| Formula | Space group | Case | Theory | Remark | Result | experiment |
|---|---|---|---|---|---|---|
| CaAgGa2Ge | I4mm | - | r2SCAN-L | - | average DOS within approximately ±0.2 eV of the Fermi level 0.211 states/eV per atom | - |
| Sc2CSb | P63/mmc | - | rev-vdW-DF2 | - | average DOS within approximately ±0.2 eV of the Fermi level 0.293 states/eV per atom | - |
| Cu₅InSb | P4/mmm | - | r2SCAN+rVV10 | - | average DOS within approximately ±0.2 eV of the Fermi level 0.309 states/eV per atom | - |
| L12 TaIr3 | Pm-3m | at 8 GPa | LDA | - | average DOS within approximately ±0.2 eV of the Fermi level 0.348 states/eV per atom; mean Fermi speed 6.433 10⁵ m/s | - |
| In3Al2NSb4 | R3m | - | HSE | - | average DOS within approximately ±0.2 eV of the Fermi level 0.097 states/eV per atom | - |
| LaFeIrSi₂ | I-4m2 | - | r²SCAN | - | average DOS within approximately ±0.2 eV of the Fermi level 0.494 states/eV per atom | - |
| VRh | Cmmm | - | TASK | - | average DOS within approximately ±0.2 eV of the Fermi level 0.572 states/eV per atom; mean Fermi speed 3.280 10⁵ m/s | - |
| D019 WCo₃ | P6₃/mmc | biaxially strained by -2% in the (0001) plane | HSE | - | average DOS within approximately ±0.2 eV of the Fermi level 0.203 states/eV per atom; spin polarization ratio near the Fermi energy -25.70 %; maximum spin magnetic moment on a single atom 1.149 Bohr magnetons | - |
| TaPt₂S₃Se₃ | P3m1 | [1-100] axis strained uniaxially by -1.6% | r2SCAN+D3(BJ) | - | average DOS within approximately ±0.2 eV of the Fermi level 0.233 states/eV per atom; strain energy 2.158 meV atom⁻¹; uniaxial stress (tension positive) -2.104 GPa | - |
| Mg₃Zn₂ | P-3m1 | - | GGA-PBEsol | - | average DOS within approximately ±0.2 eV of the Fermi level 0.226 states/eV per atom; G_H 33.00 GPa; modulus of elasticity (Hill average) 80.70 GPa; stiffness matrix element C11 85.72 GPa; stiffness matrix element C12 34.69 GPa; stiffness matrix element C13 19.95 GPa | - |
| Ti₂AuC MAX phase | - | - | r²SCAN | - | average DOS within approximately ±0.2 eV of the Fermi level 0.754 states/eV per atom | - |
| CuInTe₂ | R3m | - | GGA-PBEsol | - | average DOS within approximately ±0.2 eV of the Fermi level 0.134 states/eV per atom; G_H 17.60 GPa; modulus of elasticity (Hill average) 47.18 GPa; stiffness matrix element C11 76.77 GPa; stiffness matrix element C12 40.42 GPa; stiffness matrix element C13 29.74 GPa | CuInTe2 (chalcopyrite, I-42d): Young's modulus 64 GPa (ultrasound) |
| TiAu4 | I4/m | +2.4% biaxial strain in the (110) plane | mBEEF | doubtful: the average over energy may be far from the value at the Fermi level itself, and can even change the other way | average DOS within approximately ±0.2 eV of the Fermi level 0.584 states/eV per atom | - |
| PdPb₂ | I4/mcm | fixed PdIn₂ cell | HSE12s | - | average DOS within approximately ±0.2 eV of the Fermi level 0.352 states/eV per atom | - |
| Ba₄MgAl | P4/mmm | fixed Ba₄MgIn cell | GGA-PBEsol | - | average DOS within approximately ±0.2 eV of the Fermi level 0.903 states/eV per atom | - |
| Mo₅Sn | Cmmm | - | r2SCAN+D3(BJ) | - | average DOS within approximately ±0.2 eV of the Fermi level 0.836 states/eV per atom | - |
| Ga₂TeSe | P4mm | - | optB88-vdW | - | average DOS within approximately ±0.2 eV of the Fermi level 0.388 states/eV per atom; mean Fermi speed 8.667 10⁵ m/s; G_H 16.69 GPa; modulus of elasticity (Hill average) 43.86 GPa; stiffness matrix element C11 96.01 GPa; stiffness matrix element C12 30.29 GPa | - |
| Ru₃PtNi₂ | P3m1 | - | vdW-DF | - | average DOS within approximately ±0.2 eV of the Fermi level 1.420 states/eV per atom; spin polarization ratio near the Fermi energy -43.57 %; maximum spin magnetic moment on a single atom 0.655 Bohr magnetons | - |
| Au | - | [001] axis strained uniaxially by -1.5% | r²SCAN | - | average DOS within approximately ±0.2 eV of the Fermi level 0.270 states/eV per atom; mean Fermi speed 14.28 10⁵ m/s; orientationally averaged unscreened plasma frequency 9.132 eV; Drude ħω_p (ab-plane component) 9.144 eV; Drude plasma energy ħω_p along the c axis 9.109 eV; orientationally averaged ρλ figure of merit 8.511 10⁻¹⁶ Ω m² | unstrained Au (Fm-3m): plasma energy 8.6 eV (Drude fit to optical data), plasma energy 9.1 eV (Drude plasma energy), plasma energy 8.7 eV |
| Sc₂PdAl₆ | P-3m1 | fixed Y₂PdAl₆ cell | r²SCAN | - | average DOS within approximately ±0.2 eV of the Fermi level 0.480 states/eV per atom | - |
| Ba₂AuCu | R3m | [1-100] axis strained uniaxially by -1.2% | r2SCAN+SOC | - | average DOS within approximately ±0.2 eV of the Fermi level 0.667 states/eV per atom; mean Fermi speed 3.379 10⁵ m/s | - |
| Y₂ZnIn₃ | Cm | fixed Ca₂ZnIn₃ cell | HSE | - | average DOS within approximately ±0.2 eV of the Fermi level 0.451 states/eV per atom | - |
| Sc₃Sb₂ | R-3m | fixed Sc₃Bi₂ cell | HISS | - | average DOS within approximately ±0.2 eV of the Fermi level 0.778 states/eV per atom | - |
| MoAg | P2₁/m | - | MS-PBEl | - | average DOS within approximately ±0.2 eV of the Fermi level 0.510 states/eV per atom | - |